Formula & Method & Stable charge state at midgap Fermi level [e] \\
\hline
Cl on Te's site in free-standing monolayer GaTe & r2SCAN+rVV10 & 1 \\